Computed values

We ran DFT (r2SCAN) on RbTaO2(OH)2 (Pmn21, no. 31) and found that its ρ_calc is 5.65 g/cc, its energy relative to the most stable decomposition products is 10 meV per atom and its cohesive energy (E_coh) is 5.26 eV/atom.

We ran DFT (r2SCAN) on NaHoTi2O6 (Pbcm, no. 57) and found that its εs is 51.8.

When tritin tetroxide (Sn3O4) (C2/m, no. 12) is calculated with optB86b-vdW, the heat of formation is -1.52 eV/atom.

When MgCu4P2 (R-3m) is calculated with DFT (r2SCAN), the net spin moment is 0.00 μB per atom.